Computed values

ordered Ba0.5Sr0.5ZrO3 (I-42m, no. 121), (100) slab, film 8.7 angstroms in thickness by PBEsol -> ionization energy 5.8 eV
ordered Mg0.2Zn0.8Se0.2Te0.8 (Cm, no. 8) by r2SCAN -> theoretical energy gap 1.2 eV
Pt2In3 (P-3m1, no. 164), substitutional arsenic on the platinum site (AsPt), site fraction 1/12 by r2SCAN -> DOS near E_F (about ±0.4 eV) 0.250 states/eV per atom
PbInGaO4 (Imma, no. 74) by MACE-MPA-0+D3(BJ) (machine-learned potential) (remark: doubtful: the cell and its end members may not have kept one structure) -> ΔE_mix vs. Fd-3m PbIn2O4 and Fd-3m PbGa2O4 -19.36 meV/atom
Mg3ScNi4 (P4/mmm, no. 123), (110) slab, film 6.5 angstroms in thickness by PBEsol -> DOS near E_F (about ±0.2 eV) 0.597 states/eV per atom
IrRh3 (Pm-3m), Co substituting for Rh, 1 in 24 by r2SCAN -> lattice parameter a 3.805 angstrom, ⟨d_NN⟩ (dopant site, 12-fold coordination) 2.676 angstrom, relative variation of the volume per atom -0.472 %
wurtz-stannite Ag2CdGeS4, substitutional phosphorus on the sulfur site (PS) (site 1 of 3), site fraction 1/16 by r2SCAN -> total spin moment m_s of the cell 1 μ_B, maximum local spin moment 0.305 μ_B
Sc3AgIn2 (P-3m1, no. 164) by HSEsol -> theoretical energy gap 0.0 eV
ordered Cu4Si0.5Ge0.5 (P4/m, no. 83) by HSEsol -> DOS near E_F (about ±0.4 eV) 0.189 states/eV per atom, largest normal-mode wavenumber at the simulation cell's Brillouin-zone center 285.9 cm^-1, ΔE_mix vs. C2/m Cu4Ge and C2/m Cu4Si 0.868 meV/atom
YbMnSb2 (P4/nmm, no. 129), substitutional cadmium on the antimony site (CdSb) (8-fold site), site fraction 1/16 by HSE06 (remark: doubtful; 4f moments left out) -> total spin moment m_s of the cell 0.250 μ_B, maximum local spin moment 4.302 μ_B
Rh4PtGa5 (P4/mmm, no. 123) by PET-OMat-S (machine-learned potential) -> formation energy per atom -0.6 eV per atom
LaRuIn (P31m, no. 157), neutral lanthanum on the ruthenium site (LaRu) (next to 3 In and 6 La), relative to the pure elements, supercell of 27 atoms by PBEsol -> defect formation enthalpy ΔH_f 1.0 eV